1. Cu2Sb3 (10-11) (R-3c, No. 167), film thickness 8.4 Å: DFT-LDA work function 4.66 eV
2. Ni2Pd3Fe3Mn2 (110) (P4mm, No. 99), film thickness 7.6 Å: HSE (remark: not the ground state; doubtful) work function 4.26 eV
3. Al2Ag2Sr (100) (I4/mmm, No. 139), film thickness 4.3 Å: rev-vdW-DF2 work function 3.57 eV
4. AuNb2 (100) (P4/nmm, No. 129), film thickness 6.7 Å: HISS+SOC work function 3.74 eV
5. LaCuIn2, (001) film, about 11 Å thick (on the ordered crystal's own axes): GGA-PBEsol work function 4.01 eV
6. Al3V2, (100) thin film, parent-cubic {310} orientation, thickness of about 9 Å, with replacement of the outermost aluminum by indium: r²SCAN work function 4.10 eV
7. HfNbAg, (100) film, about 8 Å thick, with Cu for the outermost Ag: vdW-DF-cx work function 3.25 eV
8. Ni4GdAs2 (001) (P42/mnm, No. 136), film thickness 9.3 Å: HSE12s (remark: doubtful) work function 3.69 eV
9. Ti4MnCo5 (P4/mmm), (110) surface, 8.3 Å film: GGA-PBEsol work function 4.32 eV
10. PtNi5Al6 (Cmmm), (010) surface, 18.5 Å film: HSE work function 4.88 eV
11. Y3ZnGa3Ge2 (P-62m), (10-10) surface, 18.3 Å film: HSE work function 2.99 eV
12. AuPt2 (100) (I4/mmm, No. 139), film thickness 7.0 Å: GGA-PBEsol work function 5.10 eV
13. SnPd7Ge2 (100) (I4/mmm, No. 139), film thickness 4.0 Å: HSE work function 4.79 eV
14. Ag2SbS3 (Imm2), (010) surface, 11.8 Å film: HSE work function 5.58 eV
15. GeSbTe3, S dopant on a Te site (next to 1 Ge and 2 Sb) in a sheet, doped with 8.33% sulfur: r²SCAN+SOC (remark: doubtful) work function 5.13 eV
16. Ti3Zr3SiAs2 (10-10) (P-62m, No. 189), film thickness 12.0 Å: r²SCAN work function 3.63 eV
17. Pt2RhGe4 (010) (C2/m, No. 12), film thickness 8.4 Å: GGA-PBEsol work function 4.56 eV
18. Bi4Pt2Rh (001) (C2/m, No. 12), film thickness 6.1 Å: r²SCAN work function 4.02 eV
19. Y5Bi4Se (I4/m), (100) surface, 9.7 Å film: vdW-DF-cx (remark: doubtful) work function 3.36 eV
20. W4B3 (110) (C2/m, No. 12), film thickness 11.8 Å: r²SCAN+SOC work function 3.99 eV
21. AuZn5 (P-62m), (10-10) surface, 8.2 Å film: vdW-DF2 work function 4.37 eV
22. InZrTe (100) (I4/mmm, No. 139), film thickness 8.0 Å: HSE12s work function 4.38 eV
23. SrBa, (001) thin film, roughly 10 Å in thickness, outermost Sr sites occupied by La: r²SCAN work function 2.29 eV
24. ZnPdMg3 (110) (C2/m, No. 12), film thickness 8.7 Å: GGA-PBEsol work function 3.56 eV
25. Ru2MnTa3 (110) (P4/mmm, No. 123), film thickness 8.6 Å: r²SCAN work function 4.63 eV
26. CrMo4Ta3 (110) (P4/mmm, No. 123), film thickness 6.7 Å: r²SCAN work function 4.70 eV
27. Ni2SrSb2 (100) (P4/nmm, No. 129), film thickness 8.9 Å: DFT-LDA work function 3.78 eV
28. AgAuPd (100) (C2, No. 5), film thickness 9.2 Å: GGA-PBEsol work function 5.08 eV
29. Ga2IrTi5 (100) (I4/mmm, No. 139), film thickness 11.3 Å: MS1 work function 4.49 eV
30. SnFeMn2 (110) (F-43m, No. 216), film thickness 4.2 Å: r²SCAN+rVV10 work function 4.25 eV
31. Fe3N2 (001) (Pnma, No. 62), film thickness 22.0 Å: r²SCAN work function 4.54 eV
32. Y4RuCu3 (P4/mmm), (110) surface, 4.8 Å film: HSE work function 3.16 eV